According to HSE06, ScTlSnBr6 (P312) (uniaxial strain ∥ [1-100]: +1.5%) has a computed minimum direct band gap of 3.655 eV. At the GW (G0W0 from r2SCAN) level, SiTe (Cmc2_1) shows a computed minimum direct band gap of 1.259 eV. At the TPSSh level, In3Al3As2Sb4 (P3m1) shows a computed minimum direct band gap of 0.180 eV. According to GW (G0W0 from r2SCAN), PdSe2Br6 (P-1) (pressure: 4 GPa) has a computed minimum direct band gap of 1.810 eV. According to PBEsol0, RbBe2F5 (C2) has a computed minimum direct band gap of 10.30 eV. According to DSH, argyrodite Li6PO5Cl has a computed minimum direct band gap of 9.606 eV. According to SCAN0, ordered Sc0.75Al0.25N (Cmmm) has a computed minimum direct band gap of 2.287 eV. According to TPSSh, ordered In2S2Te0.5Se0.5 (Imm2) (under +1.5% shear between [010] and [001]) has a computed minimum direct band gap of 2.383 eV.